| compound | space group | method | crystallographic density D_x [g/cc] | E_compound − E_competing phases [meV per atom] | cohesive energy E_c [eV atom⁻¹] |
|---|---|---|---|---|---|
| Li7MgCd4GaGe3O16 | P1, #1 | r2SCAN | 4.69 | 23 | 4.38 |